Compound & Theory & Remark & Activation energy in the easiest direction minus the bulk value [eV] & Q$_{gb}$,min − Q$_{bulk}$ + E$_{seg}$ [eV] \\
\hline
Si diffusion along the Σ19 (116)[1-10] symmetric tilt grain boundary in bcc W & RPBE & the same calculation in r2SCAN missed its lab check; may depend on the cell's width & -3.21 & -5.26 \\